F on O's site in amorphous InGaZnO4 (at an O site originally bonded to Ga at 1.89 Å, Zn at 2.02 Å, In at 2.18 Å) was studied in DD-PBE0 (remark: a learned potential made the glass; not checked against measurements; one site in one model), where its Fermi level, counted upwards from the conduction band minimum, at which the ion takes two electrons and parts into a neutral O vacancy and a distant ion (charge +1) equals 0.43 eV.